First-principles data

formula; symmetry; system; method; remark; result
cubic aluminum; Fm-3m; randomly distributed H interstitials, N_defects/N_sites = 12.0/100; PBEsol; -; "r.m.s. atomic displacement √⟨u²⟩ relative to the lattice sites 0.11 Å; largest principal strain against the perfect crystal at equal volume (in any cell, uncertain by up to 2 points) 1.3 %; average number of aluminum atoms coordinating an interstitial 4"
cubic trimolybdenum silicide; Pm-3n; randomly distributed Mo_Si substitutional defects, 12.0 defects per 100 lattice sites, i.e. 48% of the Si sublattice; PBEsol; -; "r.m.s. atomic displacement √⟨u²⟩ relative to the lattice sites 0.04 Å; largest principal strain against the perfect crystal at equal volume (in any cell, uncertain by up to 2 points) 0.1 %"
cubic nickel monoaluminide; Pm-3m; randomly distributed O interstitials, N_defects/N_sites = 11.8/100; PBEsol; -; "r.m.s. atomic displacement √⟨u²⟩ relative to the lattice sites 0.27 Å; largest principal strain against the perfect crystal at equal volume (in any cell, uncertain by up to 2 points) 1.8 %; average number of aluminum atoms coordinating an interstitial 2.3; average number of nickel atoms coordinating an interstitial 2"
hexagonal ruthenium; P6_3/mmc; randomly distributed Al_Ru substitutional defects, N_defects/N_sites = 12.0/100; PBEsol; -; "r.m.s. atomic displacement √⟨u²⟩ relative to the lattice sites 0.04 Å; largest principal strain against the perfect crystal at equal volume (in any cell, uncertain by up to 2 points) 0.7 %"
cubic copper; Fm-3m; randomly distributed O interstitials, N_defects/N_sites = 12.0/100; PBEsol; -; "r.m.s. atomic displacement √⟨u²⟩ relative to the lattice sites 0.21 Å; largest principal strain against the perfect crystal at equal volume (in any cell, uncertain by up to 2 points) 1.4 %; average number of copper atoms coordinating an interstitial 5.9"
cubic hafnium nitride; Fm-3m; randomly distributed Cl_N substitutional defects, 2.9 defects per 100 lattice sites, i.e. 6% of the N sublattice; PBEsol; -; "r.m.s. atomic displacement √⟨u²⟩ relative to the lattice sites 0.10 Å; largest principal strain against the perfect crystal at equal volume (in any cell, uncertain by up to 2 points) 0.3 %"
cubic IrAl; Pm-3m; random distribution of iridium vacancies, 11.8 defects per 100 lattice sites, i.e. 24% of the Ir sublattice; PBEsol; -; "r.m.s. atomic displacement √⟨u²⟩ relative to the lattice sites 0.09 Å; largest principal strain against the perfect crystal at equal volume (in any cell, uncertain by up to 2 points) 0.4 %"
Pd2Si; P-62m; antisite disorder, long-range order parameter 0.50, where 1 is ordered and 0 random; PBEsol; "part may come from the host's own distortion; the lattice partly rebuilt itself on relaxing; a cell changed shape, which a film might not allow"; "r.m.s. atomic displacement √⟨u²⟩ relative to the lattice sites 1.09 Å; largest principal strain against the perfect crystal at equal volume (in any cell, uncertain by up to 2 points) 10.4 %"